DFT results

1. Pd4ZnCuAl2 in No. 65: PBEsol longitudinal speed of sound in a polycrystal 5.306 km/s, transverse speed of sound in a polycrystal 2.607 km/s, elastic Debye temperature 364.9 K